First-principles data

formula; case; functional; remark; 0 K thermochemical threshold energy [eV]
gas-phase dissociative ionization e⁻ + Ru(EtCp)(CO) → Ru(CO)⁺ + EtCp + 2 e⁻; -; ωB97M-V//ωB97X-D3(BJ); not checked against measurements; 10.98
dissociative attachment process e + SO2H2 → O⁻ + S(O)H2 in the gas phase; -; CCSD(T)//ωB97X-D3(BJ); not checked against measurements; 2.95
the gas-phase dissociative ionization e⁻ + Te(iPr)F → TeF + iPr⁺ + 2 e⁻; -; PBE0-D3(BJ)//ωB97X-D3(BJ); not checked against measurements; 9.48
gas-phase dissociative electron attachment e⁻ + BMe2(NHtBu) → BMe2 + NHtBu⁻; -; r²SCAN-D4//ωB97X-D3(BJ); not checked against measurements; 4.50
the gas-phase ion-pair formation e⁻ + SiH2(SMe) → SiH2⁺ + SMe⁻ + e⁻; -; r²SCAN-D4//ωB97X-D3(BJ); not checked against measurements; 10.18
gas-phase dissociative ionization e⁻ + SnH2Et2 → SnHEt2⁺ + H + 2 e⁻; -; r²SCAN-D4//ωB97X-D3(BJ); not checked against measurements; 9.68
dissociative electron ionisation of isolated Ni(CO)2(PH3) (products: Ni(CO)(PH3), CO⁺, 2 e⁻); -; B2GP-PLYP-D3(BJ)//ωB97X-D3(BJ); not checked against measurements; 15.87
the gas-phase dissociative ionization e⁻ + TaCl4(SMe) → TaCl3(SMe) + Cl⁺ + 2 e⁻; -; B2GP-PLYP-D3(BJ)//ωB97X-D3(BJ); not checked against measurements; 16.63
dissociative electron capture by gaseous SnH2F to give SnHF⁻ and atomic hydrogen; -; ωB97M-V//ωB97X-D3(BJ); not checked against measurements; 0.41
the gas-phase dissociative ionization e⁻ + C2H → CH⁺ + C + 2 e⁻; parent molecule: ethynyl radical; r²SCAN-D4//ωB97X-D3(BJ); not checked against measurements; 18.73
reaction LaI2(OH)(g) + e⁻ → LaI2⁺(g) + OH(g) + 2e⁻; -; ωB97M-V//ωB97X-D3(BJ); not checked against measurements; 11.55
electron-induced heterolytic cleavage WH2Cl → WH2⁺ + Cl⁻ with isomerization of the cation in the gas phase; -; PBE0-D3(BJ)//ωB97X-D3(BJ); not checked against measurements; 9.24